r2SCAN meta-GGA gives Co8FeHf3 (space group #160) a bulk modulus B of 184 GPa.

r2SCAN meta-GGA gives TiFeP (space group Pnma) a bulk modulus B of 168 GPa.

r2SCAN meta-GGA gives a (0001) slab of Mn3Ti2Ge (space group #194) an E_surf of 2.2 J/m^2.

HSE06 hybrid DFT predicts that Ga2SbAs (space group I-42d) has a theoretical minimum vertical gap between the valence and conduction bands of 1.07 eV. In experiments on GaAs0.5Sb0.5 (alloy, F-43m), the band gap is 0.81 eV.